DFT results

compound & space group & system & theory & maximum PF/τ at room temperature with a Seebeck coefficient of at least 100 μV/K in magnitude [×10¹⁰ W/(m K² s)] \\
\hline
Cu$_3$NbSe$_3$S & R3m, rhombohedral & free holes & HSE06 + SOC & 11 \\